Q: What does rev-vdW-DF2 give for the band of the symmetric C-H stretch of CH3 bonded to C (one mode per cell) at the reacting site after the step O-SiMe3* + ZnEt2 → O-ZnEt* + SiMe3Et (earlier: SiMe3(NMe2) binds at O-H and loses NMe2 as HNMe2) on (101) surface of α-cristobalite SiO2 with 4.9 Q³ silanols/nm² (1.6 nm² per periodic cell) (remark: such values missed their lab check in r2SCAN+rVV10; the product may have lower forms)?
A: The harm. freq. is 2928 cm^-1.

Q: What does r2SCAN give for the point defect O_As in aluminum arsenide (charge +1, C3v symmetry, local vibrational mode: the highest of 5, 2-fold degenerate) (remark: the structure may be metastable in r2SCAN)?
A: The harm. freq. is 458 cm^-1, the harmonic vibrational frequency (64-site supercell, single k-point) is 455 cm^-1 and the harmonic vibrational frequency with ¹⁸O substituted for ¹⁶O at the defect O atom is 440 cm^-1.

Task: estimate the RPBE at r²SCAN's lattice result for the Mg_Ti–H_i complex in tetragonal strontium titanate (charge -1, Cs symmetry, local vibrational mode: the highest of 3, mainly a stretch of O-H) (remark: the perfect host has unstable modes in r2SCAN; rough, as the stretch pulls hard on its neighbours).
Answer: harm. freq. 3404 cm^-1

Task: estimate the PBEsol at r²SCAN's lattice result for the V_Zn–H_i complex in zincblende zinc sulfide (F-43m) (charge -1, C3v symmetry, local vibrational mode: the 2nd highest of 3, a bend or wag of H across its bond to S, 2-fold degenerate).
Answer: harmonic vibrational frequency (64-site supercell, single k-point) 560 cm^-1

Q: What does PBEsol at r²SCAN's lattice give for the V_P–H_i complex in indium phosphide (charge 0, C2v symmetry, local vibrational mode: the highest of 3, an asymmetric In-H-In stretch) (remark: the cell may be too small; may depend on the cell's size and k-points; rough, as the stretch pulls hard on its neighbours)?
A: The harm. freq. is 914 cm^-1.

Q: What does rev-vdW-DF2 give for the band of the rock of CH2 bonded to C and Ru (mixed with the twist of CH2 bonded to C and Ru; the 2nd highest in wavenumber of 3 such; one mode per cell) at the reacting site after the step Ru(dmbd)(CO)3 → Ru(dmbd)(CO)2* + CO (dmbd = 2,3-dimethylbutadiene) on hydroxyl-terminated α-Al2O3(0001) (15.3 μ-OH/nm²) (1.4 nm² per periodic cell) (remark: such values missed their lab check in r2SCAN+rVV10; the product may have lower forms)?
A: The harm. freq. is 797 cm^-1.

Task: estimate the r²SCAN+rVV10 result for the band of the bend of OH bonded to Si (mixed with the Si-O stretch of OH bonded to Si; motion of the slab's own bonds; one mode per cell) at the reacting site after the step O-H* + Hf(NMe2)4 → O-Hf(NMe2)3* + HNMe2 on Si0.5Ge0.5(100) with OH at each dimer's Si site and H at its Ge site, arranged on alternate sides of the dimer row (1.2 nm² per periodic cell) (remark: one random arrangement of the alloy; the product may have lower forms).
Answer: harm. freq. 886 cm^-1

Task: estimate the HSE06 result for N on Se's site in 2H-WSe2 (P63/mmc) (2H polytype, at the measured lattice, charge -1, C3v symmetry, local vibrational mode: the 3rd highest of 3, mostly of atoms other than the defect's N, in a phonon gap) (remark: its lab check passed, but had no case like this).
Answer: harm. freq. 172 cm^-1

Task: estimate the PBEsol result for the band of the C-O stretch of CO bonded to Ni and Rh (2 modes per cell) at the reacting site after the step Ni(CO)4 → Ni(CO)3* + CO* on bare Rh(111) (1.0 nm² cell) (remark: such values missed their lab check in r2SCAN+rVV10; the product may have lower forms).
Answer: harmonic vibrational frequency (intensity-weighted average) 1879 cm^-1

Q: What does r²SCAN+rVV10 give for the band of the bend of OH bonded to Ga and In (mixed with the Al-O stretch of O bonded to Al and two Zn; the 3rd highest in wavenumber of 3 such; one mode per cell) at the reacting site after the step O-H* + O-AlCl2* → (O)2AlCl* + HCl (earlier: AlCl3 monomer binds at O-H and loses Cl as HCl) on amorphous InGaZnO4 with 6.9 OH per nm² (1.2 nm² cell) (remark: such values missed their lab check in r2SCAN+rVV10; one small patch, and a learned potential made the glass; other bonds also changed, which the equation doesn't show; the product may have lower forms)?
A: The harm. freq. is 810 cm^-1.

Q: What does r²SCAN+rVV10 give for the band of the scissor of NH2 bonded to Si (one mode per cell) at the reacting site after the step N-H* + SiMe3(NMe2) → N-SiMe3* + HNMe2 on (10-10)-oriented β-Si3N4 with 4.5 NH2 and 4.5 NH surface species per nm² (1.3 nm² per periodic cell) (remark: such values missed their lab check in r2SCAN+rVV10; the product may have lower forms)?
A: The harm. freq. is 1596 cm^-1 and the harmonic freq. (deuterated, H → D) is 1184 cm^-1.

Q: What does r2SCAN give for the N_O–N_O complex in hexagonal germanium dioxide (charge +1, C1 symmetry, local vibrational mode: the highest of 5, mainly a stretch of N-N) (remark: its lab check passed, but had no case like this)?
A: The harm. freq. is 1146 cm^-1 and the harmonic LVM frequency (defect nitrogen pair as ¹⁵N¹⁵N instead of ¹⁴N¹⁴N) is 1108 cm^-1.

Task: estimate the rev-vdW-DF2 result for the band of the up-and-down vibration of H bonded to three Mo (mixed with the in-plane vibration of H bonded to three Mo; one mode per cell) at the reacting site after the step N2H4 → NHNH2* + H* (N2H4 dissociates at a bond to H) on Mo(110), with half a layer of O in threefold hollows (2×1) (1.1 nm² cell) (remark: such values missed their lab check in r2SCAN+rVV10; the product may have lower forms).
Answer: harm. freq. 1442 cm^-1

Q: What does PBEsol give for the band of the antisymmetric C-H stretch of CH3 bonded to C (the higher in wavenumber of 2 such; 4 modes per cell) at the reacting site after the step Si-H* + Ir(acac)3 → Si-Ir(acac)2* + Hacac on H-terminated Si(100)-(2×1) (one H per dimer atom) (1.2 nm² per periodic cell) (remark: the product may have lower forms)?
A: The harmonic vibrational frequency (intensity-weighted average) is 3066 cm^-1.

Task: estimate the RPBE at r²SCAN's lattice result for the Si_Al–V_Al complex in aluminum nitride (charge +1, C1 symmetry, local vibrational mode: the only one, mainly a stretch of N-Si) (remark: the ground state's spin is unsure; may lie within the host's longitudinal optical band).
Answer: harm. freq. 873 cm^-1

Q: What does r²SCAN+rVV10 give for the band of the Ir-Si stretch of Si bonded to three C and Ir (mixed with the skeletal bend at Si bonded to three C and Ir; one mode per cell) at the reacting site before the step SiMe3* → SiMe2* + Me* (earlier: SiMe3(NMe2) dissociates at its bond to NMe2) on bare Ir(111) (1.0 nm² cell) (remark: such values missed their lab check in r2SCAN+rVV10)?
A: The harm. freq. is 312 cm^-1 and the harmonic freq. (deuterated, H → D) is 285 cm^-1.

Task: estimate the RPBE at r²SCAN's lattice result for the As_Ga–H_i complex in gallium arsenide (charge +1, C3v symmetry, local vibrational mode: the highest of 2, mainly a stretch of As-H).
Answer: harmonic vibrational frequency (64-site supercell, single k-point) 1936 cm^-1

Q: What does PBEsol give for the band of the antisymmetric Hf-O stretch of O bonded to four Hf (mixed with the symmetric Hf-O stretch of OH bonded to two Hf; Hf-O stretch of O bonded to C and Hf; one mode per cell) at the reacting site after the step O-H* + Hf(OMe)4 → O-Hf(OMe)3* + MeOH on hydroxylated m-HfO2(-111) with 2.3 terminal and 2.3 bridging OH groups per nm² (1.3 nm² per periodic cell) (remark: such values missed their lab check in r2SCAN+rVV10; the product may have lower forms; less sure, as it couples to atoms that were held)?
A: The harm. freq. is 457 cm^-1.

Task: estimate the RPBE at r²SCAN's lattice result for C on O's site next to Li on Ga's site in β-Ga2O3 (C2/m) (charge +2, at a 6-fold site of Ga, 3-fold site of O and a 4-fold site of O, C1 symmetry, local vibrational mode: the 2nd highest of 3, mainly a stretch of O-C) (remark: its lab check passed, but had no case like this; the structure may be metastable in r2SCAN).
Answer: harm. freq. 1237 cm^-1

Q: What does HSE06 give for the Re_Mo–H_i complex in molybdenite (molybdenum disulfide) (P63/mmc) (2H polytype, at the measured lattice, charge 0, Cs symmetry, local vibrational mode: the 2nd highest of 3, a bend or wag of H across its bond to S)?
A: The harm. freq. is 866 cm^-1.

Task: estimate the HSE06 at r²SCAN's lattice result for the Al_Ga–Si_Ga complex in gallium nitride (charge +1, Cs symmetry, local vibrational mode: the 3rd highest of 9 found about its light atoms, mainly a stretch of N-Si) (remark: further local modes may be missing; may lie within the host's longitudinal optical band).
Answer: harm. freq. 780 cm^-1

Q: What does rev-vdW-DF2 give for the band of the symmetric Hf-Cl stretch of Cl bonded to Hf (one mode per cell) at the reacting site after the step HfCl4 → HfCl3* + Cl* on bare Co(0001) (0.8 nm² cell) (remark: such values missed their lab check in r2SCAN+rVV10; the product may have lower forms)?
A: The harm. freq. is 325 cm^-1.

Q: What does r²SCAN+rVV10 give for the band of the Pt-C stretch of CH bonded to two C and Pt (mixed with the skeletal bend at CH bonded to two C and Pt; one mode per cell) at the reacting site after the step Pt(MeCp)Me3 → C9H15Pt* + H* (Pt(MeCp)Me3 dissociates at a C-H bond of the ring's methyl) on Ru(0001), with a quarter layer of O in hcp hollows (2×2) (1.0 nm² cell) (remark: such values missed their lab check in r2SCAN+rVV10; the product may have lower forms)?
A: The harm. freq. is 315 cm^-1 and the harmonic freq. (deuterated, H → D) is 289 cm^-1.

Q: What does RPBE at r²SCAN's lattice give for the Ti_Si–C_i complex in 4H-silicon carbide (P63mc) (4H polytype, charge -1, Cs symmetry, local vibrational mode: the 3rd highest of 3, mostly of atoms other than the defect's C, in a phonon gap) (remark: its lab check passed, but had no case like this)?
A: The harm. freq. is 661 cm^-1.